First-principles data

ωB97X predicts that monoclinic ordered Mg0.5Zn0.5SiSbAs [#5] has an average volume per atom of 25.5 Å^3/atom.
B1WC predicts that neutral H in an interstitial position (H_{i}) in tetragonal ScGe2TaO8 [#119] (24-atom supercell) (remark: doubtful: differences from other cells or methods may come from unequal k-meshes, smearings or other settings) has a maximum spin magnetic moment on a single atom of 0.691 Bohr magnetons.
PBEsol predicts that P incorporated on the In sublattice (P_{In}) in Bi2Te3-type In2Te3 (1-in-14 replacement) has a density of states N(E) averaged over approximately EF ± 0.4 eV of 0.234 states/eV per atom.
optB86b-vdW predicts that MoBiO4 [Pnc2] has a net spin moment of 0.17 μB/atom.
LDA gives the (11-20) surface of LiVSe2 [R3m] (13.4 Å film) a conduction band minimum below the vacuum level of 4.47 eV.
SOGGA gives triclinic HfZrNbVN4 [#1] a formation energy from the elements of -1.58 eV/atom.
LDA gives neutral As on the Al site (As_{Al}) (site 2 of 5) in monoclinic Ga2Al5P5As2 [#8] (28-atom simulation cell, with respect to the elemental phases) (remark: doubtful: it includes the strain energy of another functional's geometry) an energy of formation of 2.70 eV.
PBEsol+DMFT gives monoclinic Sc3Fe7Ga2 [#12] a maximum dynamically screened moment of a d shell in the paramagnetic state of 1.250 Bohr magnetons and a largest instantaneous d-shell moment m_inst of 2.130 Bohr magnetons.
LDA gives Ge incorporated on the Se sublattice (Ge_{Se}) (site 2 of 2) in hexagonal NbSe2 [#194] (1-in-32 replacement) (remark: doubtful: it includes the strain energy of another functional's geometry) a substitution energy of 2.09 eV.
PBEsol gives a (110) slab of triclinic AuCuSn3 [#2] (7.6 Å thick layer) an average nearest-neighbour interatomic distance of 2.629 Å, a distance between the top and bottom atomic planes of the slab of 6.785 Å and a smallest interatomic separation of 2.505 Å.
SG4 gives orthorhombic AgNbSe3 [#63] (remark: doubtful: it includes the strain energy of another functional's geometry) a formation energy from the elements of -0.57 eV/atom.
PBEsol gives tetragonal Ta8V [#139] a density of states N(E) averaged over approximately EF ± 0.4 eV of 1.363 states/eV per atom.
PET-OMat-S (machine-learned potential) predicts that cubic Mn2FeGe [#216] has a modulus of rigidity (Hill average) of 104.8 GPa, a Young's modulus E in the Hill approximation of 270.1 GPa, an elastic constant C11 of 307.8 GPa, an elastic constant C12 of 165.5 GPa, an elastic constant C44 of 135.8 GPa and a Hill-averaged Poisson ratio of 0.289.
PBEsol gives TiAl3 [P63/mmc] a density of states N(E) averaged over approximately EF ± 0.4 eV of 0.574 states/eV per atom.
r2SCAN predicts that K substituting for Sr (3-fold site) in Sr7H12Cl2 [P-6] (1 in 14) has a substitution energy of 3.83 eV.
PBEsol gives a (010) slab of monoclinic Ga6P5Sb [#8] (11.7 Å thick layer) an E_vac − E_VBM of 4.86 eV.
r2SCAN predicts that a (010) slab of high-temperature La2WO6 (8.8 Å thick layer) has an E_vac − E_VBM of 6.58 eV.
mBEEF gives the (110) surface of WSnS3Se [Imm2] (15.3 Å film) a calculated VBM–CBM gap of 0.00 eV.
r2SCAN gives CaAlGeO4F [C2/c] a formation energy from the elements of -2.97 eV/atom.
r2SCAN gives a neutral Zn monovacancy (V_{Zn}) in tetragonal Ti4ZnGe7 [#119] (48-atom supercell) a mean outward NN displacement Δr around the defect of -0.048 Å and a largest displacement magnitude among host-lattice atoms of 0.089 Å.
r2SCAN+SOC gives the (110) surface of AuCu2 [I4/mmm] (6.5 Å film) (remark: doubtful: it includes the strain energy of another functional's geometry) a surface energy per unit area of 1.24 J/m^2.
HSE06 gives Pb substituting for Ga in LaGa2 [Fd-3m] (6.25% Pb) a density of states N(E) averaged over approximately EF ± 0.4 eV of 0.402 states/eV per atom.
r2SCAN gives a (101) slab of tetragonal MgTaN2 [#141] (11.5 Å thick layer) a calculated VBM–CBM gap of 0.00 eV.
AM05 gives monoclinic ordered PtNiGe1.25Si0.75 [#8] a density of states N(E) averaged over approximately EF ± 0.4 eV of 0.327 states/eV per atom.
vdW-DF-C09 gives As incorporated on the Se sublattice (As_{Se}) (site 1 of 2) in orthorhombic BPSe4 [#16] (1-in-32 replacement) a total spin magnetic moment of the cell of 0.997 Bohr magnetons and a maximum spin magnetic moment on a single atom of 0.207 Bohr magnetons.
rev-vdW-DF2 gives the (11-20) surface of In3Se [R-3m] (3.9 Å film) (remark: doubtful: it includes the strain energy of another functional's geometry) a surface energy per unit area of 0.44 J/m^2.
r2SCAN predicts that hexagonal ZrAuCu [#187] has a density of states N(E) averaged over approximately EF ± 0.2 eV of 0.585 states/eV per atom and a Fermi velocity averaged over the Fermi surface of 4.612 10⁵ m/s.
rVV10 predicts that a 2D sheet of triclinic CuAsO2 [#2] (layer count 1) has a formation energy from the elements of -0.83 eV/atom.
r2SCAN+rVV10 gives Mn incorporated on the Ga sublattice (Mn_{Ga}) in zinc-blende GaN (1-in-16 replacement) a total spin magnetic moment of the cell of 4 Bohr magnetons and a maximum spin magnetic moment on a single atom of 3.457 Bohr magnetons.
PBEsol predicts that TaNbCr2Mo8 [C2/m] has a theoretical density of 10.55 g/cc, an average nearest-neighbour interatomic distance of 2.689 Å, a length of lattice vector a of 8.793 Å, a cell length b of 8.786 Å, a c-axis lattice parameter of 5.154 Å and a lattice angle β of the conventional cell of 115.2 deg.
MS-B86bl predicts that a (110) slab of cubic CoPtSi [#216] (9.6 Å thick layer) has an electron work function of 4.79 eV.
AM05 gives hexagonal SrRh6SiAs3 [#187] a density of states N(E) averaged over approximately EF ± 0.4 eV of 0.453 states/eV per atom.